Ru(EtCp)2 adsorbed on Ru(10-15) precovered with 1.2 (EtCp) per nm², slab cell with a surface area of 1.69 nm² by rev-vdW-DF2 (remark: an adsorbed state may be short-lived) → nearest-neighbour distance from adsorbate Ru to surface Ru 2.51 angstrom, shortest C-Ru distance (adsorbate C, surface Ru) 2.15 angstrom, length of the longest C-C bond within the adsorbed species 1.54 angstrom, longest Ru-C bond length in the adsorbate 2.40 angstrom
substitutional Br at a site 4.7 Å below the Al(111) surface by RPBE on rescaled rev-vdW-DF2 geometries (remark: the same calculation in rev-vdW-DF2 missed its lab check on pure metals) → energy to replace one aluminum atom with bromine, referred to gaseous HBr less half a molecule of H₂ and to solid aluminum 2.47 eV
HZO (Cmmm), Ge-on-Zr substitution by r2SCAN → Bader charge of the Ge atom in charge state 0 2.52 e, Bader charge of the Ge atom in charge state -2 1.43 e
gaseous SbHMe, name: hydrido(methyl)antimony by binary-encounter-Bethe (BEB) theory on Hartree-Fock orbitals with an ωB97M-V threshold (remark: not checked against measurements) → rate coefficient for ionization by electron impact (Maxwell–Boltzmann distribution, k_BT_e = 2 eV) 6.2e-16 m³/s, rate coefficient for ionization by electron impact (Maxwell–Boltzmann distribution, k_BT_e = 3 eV) 3.7e-15 m³/s, rate coefficient for ionization by electron impact (Maxwell–Boltzmann distribution, k_BT_e = 5 eV) 1.8e-14 m³/s, rate coefficient for ionization by electron impact (Maxwell–Boltzmann distribution, k_BT_e = 10 eV) 7.6e-14 m³/s
Sr₃Ti₂O₇ member of the Ruddlesden-Popper homologous series, (001) film coherently strained by -0.5% in plane, I4/mmm, undistorted RP cell frame with a ≤ b by PBEsol (remark: the same calculation in r2SCAN+rVV10 missed its lab check; r2SCAN+rVV10 missed a lab check of how strain shifts anatase's soft mode) → soft TO mode frequency for E ∥ a 96 1/cm, polar soft-mode frequency ωSM along b 96 1/cm, ω_soft (E ∥ c) 189 1/cm, soft-mode fraction of the ionic dielectric constant along a 0.11, fraction of the b-axis ionic permittivity due to the soft mode 0.11, Δε_soft/ε_ion along c 0.36
splitting of surface-bound SiH₃OC(CH₃)(CHC(CH₃)(O)) into acac* and SiH₃* on the Ni/Si-terminated (111) facet of NiSi, acac: acetylacetonate by rev-vdW-DF2 (remark: this method missed its lab check) → apparent activation barrier, referenced to the gas-phase reactant -1.81 eV
H₂PO₄⁻-assisted hydrolysis of the Si–O bond in Si(OH)₂F-OSi(OH)₃ (SiO₂ cluster model) in aqueous solution, with 3 extra explicit water molecules and 1 M etchant, via an associative route other than the lowest route identified by ωB97M-V/C-PCM//B3LYP-D4 (remark: this method missed its lab check) → ΔG‡(25 °C, largest rise from reactants or any earlier minimum) 73.1 kJ/mol
benzene adsorbed on Mo(110), with half a layer of O in threefold hollows (2×1), 0.89 intact molecules per nm² by r2SCAN+rVV10 → surface deformation energy 0.02 eV, distortion energy of the adsorbate, E_dist,ads 0.01 eV, interaction energy of the deformed adsorbate and surface -0.78 eV, non-local dispersion part of the adsorption energy -0.47 eV
clean (100) surface of TiN, reaction MoO2Cl2 → MoO2Cl* + Cl* at a full inhibitor layer of hexafluoroacetylacetone (enol) (bound by Hhfac → C5HO2F6* + ½ H2; 2.8 per nm²), less one molecule per cell,, in-plane cell area 1.78 nm² by r2SCAN+rVV10 → atoms-in-molecules (AIM) charge of the reacting Cl atom at the transition state -0.62 e
amorphous InGaZnO4, O atom (bonded to 3 Ga and 1 Zn at 1.91 to 2.06 Å), defect-free, quenched sample 2 by r2SCAN with semicore states (remark: such values missed their lab check; a learned potential made the glass) → electric quadrupole coupling constant C_Q of the O-17 nucleus -2.86 MHz
polar orthorhombic (Pca21) Hf0.5Zr0.5O2 with Sr on 3.12% of the cation sites and compensating vacancies on 1.56% of the O sites, (111) film at +1% biaxial strain, one quasi-random Zr16Hf15SrO63 cell, single domain, axis 1 the long one and 3 along the polarization as counted from fluorite by r2SCAN (remark: not checked against measurements) → out-of-plane d33,f of a substrate-clamped film -2.28 pm/V
vacuum-separated ZrO₂ (001) slab containing 6 cation layers and constructed from the monoclinic structure (space group P21/c), 1 H₂O adsorbed on each surface per 27 Å² cell by HSE06 on r2SCAN+rVV10 geometries (remark: the same calculation in r2SCAN+rVV10 missed its lab check) → γ_surf (mean of both faces, relative to the crystal and free H2O at 0 K) 0.40 J/m^2, ΔE per adsorbed H₂O with respect to the clean film (negative when adsorption is favored) -1.798 eV
Si(100)-(2×1), with one Cl on each dimer atom, reaction Cl* + PH2(tBu) → PH(tBu)* + HCl (PH2(tBu) = (tert-butyl)phosphine), 1.18 nm² cell by r2SCAN+rVV10 → length of the P-Si bond created by the reaction, measured in the product 2.28 angstrom
α-cristobalite SiO₂(101) with 4.9 single Si-OH groups per nm², reaction O-Hf(NEt2)3* → O-HfH(NEt2)2* + EtN=CHMe (β-hydride elimination; following O-H* + Hf(NEt2)4 → O-Hf(NEt2)3* + HNEt2; the grafted Hf is bonded to one O and one OH of the surface), in-plane supercell area 1.63 nm² by HSE06-D3(BJ)//r2SCAN+rVV10 (remark: not checked against measurements; other bonds change too) → reaction energy with products still adsorbed 1.63 eV
fluorite-type PtSn₂, DFT-r2SCAN optimised crystal structure by r2SCAN + spin-orbit coupling → Fermi velocity averaged over the Fermi surface 9.34 ×10⁵ m/s
β-Si3N4(0001) with 6.0 NH2 and 6.0 NH per nm², Xe atom (no bond to the surface) of reacted XeF2 (split into Xe (with no bond to the surface), F (with no bond to the surface) and F (on Si)), coverage 0.67 per nm² by r2SCAN+rVV10 (remark: other products may be lower) → height h above the top non-H atom of the adsorbate-free slab 2.9 angstrom
alpha-Al2O3 (R-3c), vacancy of Al next to a vacancy of O, charge -1, atom: Al with 5 O at 1.74 to 2.04 Å, 2.1 Å from the defect by r2SCAN → ground-state q_Bader(Al) 2.49 e, Al Bader charge variation ΔQ with respect to the perfect lattice -0.02 e
wurtzite GaN co-doped with Mg (25% of cation sites) and Zr (25% of cation sites), relaxed lattice parameters and positions (zero stress), one Ga₂₄Mg₁₂Zr₁₂N₄₈ SQS, no configurational averaging by r2SCAN (remark: the same calculation in r2SCAN+rVV10 missed its lab check) → ε∞ perpendicular to c 5.78, optical dielectric constant along the c-axis 5.96
isolated system of one neutral arsenic atom and one neutral selenium atom, lowest-lying state found, measured from the free-atom dissociation limit by scalar-relativistic MP2 (remark: not checked against measurements) → energy relative to the separated atoms at R = 0.7 Å 567.2 eV, energy relative to the separated atoms at R = 0.8 Å 324.8 eV, energy relative to the separated atoms at R = 0.9 Å 196.3 eV, energy relative to the separated atoms at R = 1 Å 123.6 eV, energy relative to the separated atoms at R = 1.1 Å 79.44 eV, energy relative to the separated atoms at R = 1.2 Å 50.93 eV
gas-phase dissociative ionization e⁻ + GeCp(OH) → GeCp + OH⁺ + 2 e⁻ by PBE0-D3(BJ)//ωB97X-D3(BJ) (remark: not checked against measurements) → thermodynamic energy threshold E_thr at 0 K 17.15 eV
aqueous conversion of [AlF4(H2O)2]⁻ (octahedral, singlet) to [AlF4]⁻ (tetrahedral, singlet), stoichiometry completed with H₂O(l) by r2SCAN-D4/SMD//B3LYP-D4 with no outer waters (remark: not checked against measurements) → standard-state Gibbs free energy change (25 °C) -29.4 kJ/mol
single Bi adatom on a free-standing pristine 1T-ZrS₂ monolayer, at the transition state for crossing the sheet by r2SCAN+rVV10 → out-of-plane distance from the centre plane of the sheet 1.01 angstrom, net atomic charge of Bi from Bader analysis 0.51 e, d_min(Bi–S) 2.63 angstrom, d_min(Bi–Zr) 2.90 angstrom, sheet deformation energy 4.60 eV
indium(III) nitride (P6₃mc), intrinsic I1 fault on the (0001) plane, ε∥ = −2% (biaxial, in-plane, tension positive) by LDA on r2SCAN geometries (remark: not checked against measurements) → fault energy per unit area 26.7 mJ/m²
HN(CH₃)₂ on Al-terminated θ-CuAl₂(001) by optB88-vdW//rev-vdW-DF2 (remark: the same calculation in rev-vdW-DF2 missed its lab check) → adsorption energy ΔE_ads (exothermic negative) -1.25 eV, formation energy (gas-phase references: CH₄, NH₃, H₂) 0.63 eV